{"formula": "Ga4Al2P5Sb", "sg": "Cm", "xc": "MACE-MPA-0 (machine-learned potential)", "formation energy from the elements [eV per atom]": -0.41}
{"formula": "BaSrTi2O6", "sg": "Imm2", "xc": "PBEsol", "calculated energy gap [eV]": 2.03, "measured": "Ba0.5Sr0.5TiO3 (alloy, Pm-3m): optical gap = 3.96 eV (film)"}
{"formula": "WMoSi4", "sg": "No. 12", "case": "under biaxial strain of -2% in the (001) plane", "xc": "PBEsol", "calculated energy gap [eV]": 0.00}
{"formula": "Al3As2PO12", "sg": "No. 5", "case": "ε_[001] = -0.8%, uniaxial", "xc": "CHGNet 0.3.0 (machine-learned potential)", "average volume per atom [A^3/atom]": 14.7}
{"formula": "TiCo6Ge6", "sg": "No. 191", "xc": "LDA", "average volume per atom [A^3/atom]": 12.3}
{"formula": "HfSnGeSiO8", "sg": "No. 47", "xc": "MACE-MPA-0 (machine-learned potential)", "average volume per atom [A^3/atom]": 10.9}
{"formula": "CdSc2SnO6", "sg": "P-6m2", "xc": "LDA", "average volume per atom [A^3/atom]": 12.7}
{"formula": "TlSnF3", "sg": "No. 221", "case": "at 4.5 gigapascals", "xc": "PBE", "average volume per atom [A^3/atom]": 19.2}